r2SCAN+rVV10 gives the Au-Ag-Co-In compound Au3Ag4Co2In3 [P3m1] a density of electronic states g(E) within roughly 0.4 eV on either side of the Fermi level of 0.348 states/eV per atom, a spin polarisation near the Fermi level of -29.34 % and a highest spin moment of any atom of 1.930 μB.
TM gives Ba5YC6 [C2/m] (at 3 GPa) a density of electronic states g(E) within roughly 0.4 eV on either side of the Fermi level of 1.113 states/eV per atom.
TASK predicts that Ti10ON [P-1] has a density of electronic states g(E) within roughly 0.4 eV on either side of the Fermi level of 0.670 states/eV per atom.
GGA-PBEsol predicts that the iron boride Fe4B3 [C2/c] (under +1.5% shear between [001] and [010]) has a density of electronic states g(E) within roughly 0.4 eV on either side of the Fermi level of 0.685 states/eV per atom, a spin polarisation near the Fermi level of -31.00 %, a highest spin moment of any atom of 1.718 μB, a total energy per atom referenced to zero strain of 0.745 meV/atom and a tangential stress of 1.931 GPa.